Within PBEsol, Hf₂ZrW₃N₆ (space group P3, #143) is found to have a density of states within about 0.4 eV of the Fermi level of 0.148 states/eV per atom and an energy of mixing from ZrWN2 and HfWN2 in the P3 structure of -3.280 meV/atom.
Within LDA, Hf₅C₄N (space group R3̄m, #166) is found to have a density of states within about 0.4 eV of the Fermi level of 0.154 states/eV per atom.
A neutral Ti vacancy (site 1 of 2) in TiWTaC3 (space group Pm) (24-atom cell) was studied in PBE, where its density of states within about 0.4 eV of the Fermi level equals 0.295 states/eV per atom.
Within PBE, NiCuAlIn (space group I4/mmm) is found to have a density of states within about 0.4 eV of the Fermi level of 0.258 states/eV per atom and an energy of mixing from NiCuAl2 and NiCuIn2 in the P4/mmm structure of 71.65 meV/atom.
Within LDA, YCoGa5 (space group P4/mmm) is found to have a density of states within about 0.4 eV of the Fermi level of 0.347 states/eV per atom.
Neutral oxygen in an interstitial position in TaMoSe₄ (space group P6̄m2, #187) (24-atom cell) was studied in PBE+D3(BJ), where its density of states within about 0.4 eV of the Fermi level equals 0.221 states/eV per atom.
Neutral tungsten on the tantalum site in TaWS₂Se₂ (space group P3m1, #156) (24-atom cell) was studied in PBE, where its density of states within about 0.4 eV of the Fermi level equals 0.290 states/eV per atom.
Within PBEsol, HfTaNbC₃ (space group Imm2, #44) is found to have a density of states within about 0.4 eV of the Fermi level of 0.291 states/eV per atom.
SrBaNb₂O₆ (space group P4/mmm, #123) was studied in PBEsol, where its density of states within about 0.4 eV of the Fermi level equals 0.233 states/eV per atom.
Within PBE, a neutral Hf-on-Zr antisite in HfZrN2 (space group P4/nmm) (32-atom cell) is found to have a density of states within about 0.4 eV of the Fermi level of 0.304 states/eV per atom.
Within PBEsol, O substituting for N in HfZrN (space group Pmn21) (1 in 8) is found to have a density of states within about 0.4 eV of the Fermi level of 0.452 states/eV per atom.
Neutral nitrogen in an interstitial position in ThPt₂Si₂ (space group Immm, #71) (under -1.2% of biaxial strain in the (100) plane, 25-atom cell) was studied in r2SCAN, where its density of states within about 0.4 eV of the Fermi level equals 0.425 states/eV per atom.
Within r2SCAN, neutral interstitial nitrogen in WMo₇N₈ (space group Pmm2, #25) (32-atom cell) is found to have a density of states within about 0.4 eV of the Fermi level of 0.359 states/eV per atom.
Within PBE, Hf₃ZrSe₄Te₄ (space group Cm, #8) is found to have a density of states within about 0.4 eV of the Fermi level of 0.226 states/eV per atom.
Within RPBE, HfNbN2 (space group P4/mmm) (remark: doubtful) is found to have a density of states within about 0.4 eV of the Fermi level of 0.458 states/eV per atom.
Within LAK, Nb3AlC2 (space group P63/mmc) is found to have a density of states within about 0.4 eV of the Fermi level of 0.272 states/eV per atom.